DFT results

crystal	space group	case	method	remark	result	measured
Zr$_{2}$As	P-62m, #189	-	HSE06 hybrid DFT	-	theoretical band gap 0.00 eV	-
V$_{2}$CuO$_{6}$	P-1, #2	uniaxial strain ∥ [001]: -0.5%	PBEsol+DMFT	-	largest lasting moment of a d shell in the paramagnet 0.803 μB; largest instantaneous moment of a d shell 0.933 μB	-
MoY$_{6}$O$_{12}$	R-3, #148	strained +1.5% in shear between [11-20] and [1-100]	GGA-PBEsol	-	theoretical band gap 2.31 eV	-
Sn3PbCl8	Cm	-	mBJ	-	hole mass (harmonic mean over directions) 2.093 m_e	-
L12 FePt3	Pm-3m	-1.5% uniaxial strain along [110]	GGA-PBEsol	not the ground state	density of states within about 0.2 eV of the Fermi level 1.167 states/eV per atom; mean Fermi velocity 3.075 10⁵ m/s; spin polarisation near the Fermi level -41.63 %; largest spin moment on one atom 3.257 μB; energy relative to the unstrained cell 3.100 meV/atom; uniaxial stress, positive in tension -4.752 GPa	unstrained FePt3 (Cu3Au type, Pm-3m): ordered moment = 3.3 μB (for Fe, 0 K, saturation moment)
BiSrSe$_{3}$	C2/m, #12	-	HSE06 hybrid DFT	-	formation energy -1.01 eV per atom	-
Ti2ZnN	P63/mmc	+2.4% uniaxial strain along [1-100], other dimensions held	MACE-MPA-0 (machine-learned potential)	-	energy relative to the unstrained cell 5.811 meV/atom; uniaxial stress, positive in tension 5.709 GPa	-
NiScGe	P-62m, #189	-	SevenNet-0 (machine-learned potential)	-	elastic constant C44 46.47 GPa; Poisson's ratio (Hill average) 0.369; longitudinal speed of sound in a polycrystal 5.390 km/s; transverse speed of sound in a polycrystal 2.458 km/s; elastic Debye temperature 330.0 K	-
ZrW2Mo5	I4/mmm	on the lattice of TaW2Mo5	r2SCAN meta-GGA	-	mean distance to the nearest neighbour 2.732 Å; mean distance from the Zr site to its 8 nearest neighbours 2.768 Å	-
KCa2InCl6	R3	-	PET-MAD-S 1.6 (machine-learned potential)	-	bulk modulus 24 GPa	-
W$_{2}$SO$_{5}$	P4mm, #99	-	AM05	-	theoretical band gap 0.58 eV	-
AlAsO$_{4}$	I-4, #82	-	HSE06 hybrid DFT	-	lattice constant a 5.152 Å; lattice constant c 7.601 Å; density 2.731 g/cm³; mean distance to the nearest neighbour 1.687 Å	AlAsO4 (trigonal, P3121): density = 3.359 g/cm³